Calculated properties

We ran HSE12s on Si in C2/m (ε_[100] = +2%, uniaxial) and found that its computed direct gap Eg,dir is 1.124 eV. As measured, unstrained Si (Fd-3m) has a smallest direct gap of 3.3 eV (approximate direct optical transition threshold).
When Cd2Hg2ZnSe5 in R3m (+2.4% (10-10) biaxial strain) is calculated with r2SCAN0 (remark: doubtful: the step to a band edge, which was taken from another method's bands, may not hold here), the computed band gap is 1.25 eV.
We ran GGA-PBEsol on titanite-type CaGe2O5 in C2/c and found that its lowest optical phonon frequency at Γ (imaginary shown as negative) is 75.90 cm⁻¹, its direction-averaged optical dielectric constant is 3.886 and its n_avg (long-wavelength limit, mean over directions) is 1.971.
We ran LDA on AlInO2 in I4mm (remark: doubtful: it includes the strain energy of another functional's geometry) and found that its formation energy is -2.19 eV/atom.
When Sc3Ag2Al in P-3m1 is calculated with GGA-PBEsol, the volume is 19.3 Å3/atom.
We ran r²SCAN on Ta4W in R-3m (constrained to the V4W lattice) and found that its lowest optical phonon frequency at Γ (imaginary shown as negative) is 166.9 cm⁻¹.
We ran MVS on CoCu2In2 in P3m1 (at 4 GPa) (remark: doubtful) and found that its net magnetization is 0.25 μB per atom.
We ran GGA-PBEsol on KBeP in P63/mmc and found that its compression modulus is 48 GPa.